AgSb(SO4)2 (R-3, #148) | r²SCAN | EFG tensor eigenvalue Vzz for S: -3.13 ×10²¹ V/m² | electric field gradient asymmetry η at the sulfur nucleus: 0.00 | magnitude of the S quadrupole coupling constant: 5.25 MHz | highest nuclear quadrupole resonance frequency of sulfur: 2.62 MHz
Rb4MgAs2 (R-3m, #166) | r²SCAN+rVV10 | computed Eg (direct): 0.77 eV
HgMnF6 (R-3) | r²SCAN+U | closest Mn–F contact distance: 1.81 Å | closest Hg–F contact distance: 2.30 Å
Rh2Cu (C2/m) | r²SCAN | mean atoms-in-molecules (AIM) basin volume for Rh: 14.4 Å^3 | mean atoms-in-molecules (AIM) basin volume for Cu: 10.8 Å^3
ScMg2Au (P4mm, #99) | r²SCAN | ωp: 4.75 eV | rms Fermi velocity ⟨v_F²⟩^(1/2): 6.62 ×10⁵ m/s | resistivity–mean free path product (ρλ): 14.8 ×10⁻¹⁶ Ω m² | lowest plasma frequency ωp: 4.72 eV | largest principal plasma frequency: 4.80 eV | ρ0λ along the best axis: 14.1 ×10⁻¹⁶ Ω m²
CsScP2S7 (C2, #5) | r²SCAN+rVV10 | closest P–S contact distance: 2.02 Å | closest Sc–S contact distance: 2.57 Å | closest Cs–S contact distance: 3.53 Å
La4AuIn3 (P4/mmm, #123) | r²SCAN | optical reflectivity R at 450 nm: 57 % | optical reflectivity R at 550 nm: 62 % | optical reflectivity R at 633 nm: 61 % | optical reflectivity R at 650 nm: 60 %
TiNbAuAl (Pmmm) | r²SCAN | magnitude of the spin contribution to the titanium magnetic moment in the presence of SOC: 0.49 μ_B
TbNi2B2C (I4/mmm, #139) | r²SCAN | worst-axis ρ0λ: 13.1 ×10⁻¹⁶ Ω m²
C12H14Br2I4N2Pb (P21/c, #14) | r²SCAN+rVV10 | mean atoms-in-molecules (AIM) basin volume for N: 13.6 Å^3 | mean atoms-in-molecules (AIM) basin volume for H: 5.1 Å^3 | mean atoms-in-molecules (AIM) basin volume for Pb: 26.4 Å^3 | mean atoms-in-molecules (AIM) basin volume for C: 11.3 Å^3 | mean atoms-in-molecules (AIM) basin volume for I: 53.1 Å^3 | mean atoms-in-molecules (AIM) basin volume for Br: 37.2 Å^3
MgCd2O3 (Cc) | r²SCAN | E(VB) − E(VB−1): 0.02 eV
Zr2RhPd5 (Pbam, #55) | r²SCAN | closest Zr–Rh contact distance: 2.74 Å | closest Zr–Pd contact distance: 2.79 Å | nearest-neighbour Pd–Pd distance: 2.80 Å
Mn(SO4)2 (C2/m) | r²SCAN+U+rVV10 | mean combined spin moment of each Mn atom and the polarization it induces: 3 μ_B
CsLaPdO3 (C2/m, #12) | r²SCAN | E(VB) − E(VB−1): 0.09 eV
Pt8Sn (I4/mmm, #139) | r²SCAN | electronic DOS at the Fermi energy: 1.00 per eV per atom
CoInSn (F-43m) | r²SCAN | mean atoms-in-molecules (AIM) charge on Co: -0.50 e | mean atoms-in-molecules (AIM) charge on In: 0.37 e | mean atoms-in-molecules (AIM) charge on Sn: 0.13 e
CaPd4Ga2Al (R-3m, #166) | r²SCAN | electron occupation of the 4d subshell per palladium atom: 9.4 | occupied Pd 4d band centre relative to EF: -3.61 eV | electron occupation of the 4s subshell per gallium atom: 1.2 | occupied Ga 4s band centre relative to EF: -6.93 eV | electron occupation of the 4p subshell per gallium atom: 2.3 | occupied Ga 4p band centre relative to EF: -3.21 eV
SrCo2(HAsO4)(AsO4)(OH)·H2O (P21/c, #14) | r²SCAN+U shifted to the HSE06 gap | real part of the refractive index for E ∥ b at 589 nm: 1.77 | n(589 nm) at 4° from the a axis: 1.78 | 589 nm index of refraction with vibration direction nearly normal to (001): 1.80
Sc2Rh4Ir2B (I4/mmm, #139) | r²SCAN | mean atoms-in-molecules (AIM) basin volume for Sc: 9.4 Å^3 | mean atoms-in-molecules (AIM) basin volume for Rh: 16.3 Å^3 | mean atoms-in-molecules (AIM) basin volume for Ir: 18.8 Å^3 | mean atoms-in-molecules (AIM) basin volume for B: 5.5 Å^3
ScZrRuCu (F-43m, #216) | r²SCAN | Re εr at 633 nm wavelength: -1.1 | dielectric loss factor ε″ at 633 nm wavelength: 18
Gd2GeAt2 (R-3m) | r²SCAN+rVV10 | net magnetic moment μ: 0.0 μB/atom
Mg2PdCu2 (R-3m, #166) | r²SCAN (remark: metallic, and in good metals electrons carry most of the heat) | B/G: 2.58 | P-wave velocity VP: 4.69 km/s | transverse elastic wave velocity vt: 2.37 km/s | average sound velocity: 2.66 km/s | T_Debye: 323 K | minimal lattice thermal conductivity (k_min): 0.88 W m-1 K-1
BaCu2Ga5 (Immm, #71) | r²SCAN | spectral extent of optical hyperbolicity: 0.00 eV | average interband contribution to Im(ε) in the 800–2500 nm range: 44
Rh3Ge2 (Cmcm, #63) | r²SCAN | electron occupation of the 4d subshell per rhodium atom: 8.4 | occupied Rh 4d band centre relative to EF: -2.81 eV | electron occupation of the 4s subshell per germanium atom: 1.4 | occupied Ge 4s band centre relative to EF: -9.62 eV | electron occupation of the 4p subshell per germanium atom: 2.6 | occupied Ge 4p band centre relative to EF: -4.26 eV
KSrBO3 (P63/mmc, #194) | r²SCAN | magnitude of the Sr quadrupole coupling constant: 35.5 MHz | highest nuclear quadrupole resonance frequency of strontium: 5.92 MHz | EFG tensor eigenvalue Vzz for B: 2.71 ×10²¹ V/m² | electric field gradient asymmetry η at the boron nucleus: 0.00 | magnitude of the B quadrupole coupling constant: 2.66 MHz | highest nuclear quadrupole resonance frequency of boron: 1.33 MHz
Cs3Sc2ZrTe6 (C2/m, #12) | r²SCAN | θCW: 10 K
Ba2GePo2S2 (P21/m, #11) | r²SCAN+rVV10 | enthalpy of formation: -1.4 eV atom⁻¹
Ca5Ag4Au (P4/mmm) | r²SCAN | modulus of rigidity (G): 16.7 GPa | E-modulus: 44.3 GPa | lateral contraction ratio ν: 0.33 | D_calc: 5.57 g cm⁻³ | bulk modulus (K): 42.7 GPa | universal anisotropy index (5G_V/GR + KV/KR − 6): 0.15
La3Ni6P5 (Pmmn, #59) | r²SCAN | closest Ni–P contact distance: 2.24 Å | nearest-neighbour Ni–Ni distance: 2.44 Å | closest La–P contact distance: 2.95 Å | closest La–Ni contact distance: 2.99 Å
LiGdAuAl (F-43m, #216) | r²SCAN | conduction-band effective mass: 0.50 mₑ
FeMoO4F (C2/c, #15) | r²SCAN+U | modulus of rigidity (G): 31.9 GPa | E-modulus: 75.4 GPa | lateral contraction ratio ν: 0.18 | D_calc: 3.87 g cm⁻³ | bulk modulus (K): 24.8 GPa | universal anisotropy index (5G_V/GR + KV/KR − 6): 3.5
Mg3Mn4S8 (C2/m, #12) | r²SCAN | mean atoms-in-molecules (AIM) charge on Mg: 1.71 e | mean atoms-in-molecules (AIM) charge on Mn: 1.33 e | mean atoms-in-molecules (AIM) charge on S: -1.30 e